Simulation summary

[PBEsol] CoNi6Sb (cobalt nickel antimonide) in P4/mmm: minimum optical phonon frequency ω_min at the Γ point (imaginary modes negative) = 117.9 cm^-1
[SevenNet-l3i5 (machine-learned potential)] intermetallic WPd4 in I4/m: minimum optical phonon frequency ω_min at the Γ point (imaginary modes negative) = 116.9 cm^-1
[HSE06] Cd6Zn in R-3: minimum optical phonon frequency ω_min at the Γ point (imaginary modes negative) = 32.02 cm^-1
[PBEsol] intermetallic Ru2CoPt4Ti in P4/mmm (remark: not the ground state): minimum optical phonon frequency ω_min at the Γ point (imaginary modes negative) = 89.27 cm^-1
[PET-MAD-S 1.6 (machine-learned potential)] Ti2NbN3 (titanium niobium nitride) in Immm: minimum optical phonon frequency ω_min at the Γ point (imaginary modes negative) = 75.36 cm^-1
[PET-OMat-S (machine-learned potential)] intermetallic PtAg3Cu4 in Pmm2: minimum optical phonon frequency ω_min at the Γ point (imaginary modes negative) = 82.29 cm^-1
[PBEsol] intermetallic Sr2AgAuBi2 in P-4m2: minimum optical phonon frequency ω_min at the Γ point (imaginary modes negative) = 47.35 cm^-1
[SevenNet-l3i5 (machine-learned potential)] intermetallic BaMg2LaFe in P4/mmm: minimum optical phonon frequency ω_min at the Γ point (imaginary modes negative) = -65.92 cm^-1
[PET-OMat-S (machine-learned potential)] Y4SiSe3 in I4/mmm: minimum optical phonon frequency ω_min at the Γ point (imaginary modes negative) = 78.59 cm^-1
[PBEsol] Ba3SnTe4 in Pmm2: minimum optical phonon frequency ω_min at the Γ point (imaginary modes negative) = 24.92 cm^-1
[PBEsol] Ba2CoCuN (barium cobalt copper nitride) in P4/mmm: minimum optical phonon frequency ω_min at the Γ point (imaginary modes negative) = 40.34 cm^-1
[HSE12s] Sr2Pd4ZnSi3 in P-4m2: minimum optical phonon frequency ω_min at the Γ point (imaginary modes negative) = 66.05 cm^-1
[rVV10] Na2HCl in P4/mmm: minimum optical phonon frequency ω_min at the Γ point (imaginary modes negative) = -46.81 cm^-1
[PET-MAD-S 1.6 (machine-learned potential)] intermetallic Zr2Au4Zn3 in C2/m: minimum optical phonon frequency ω_min at the Γ point (imaginary modes negative) = 28.78 cm^-1
[PET-OMat-S (machine-learned potential)] Fe3Se4 (iron selenide) in P6_3/m: minimum optical phonon frequency ω_min at the Γ point (imaginary modes negative) = 68.44 cm^-1
[rVV10] C14H16Cu2N8S4 in P-1, P = 1 GPa: minimum optical phonon frequency ω_min at the Γ point (imaginary modes negative) = 61.91 cm^-1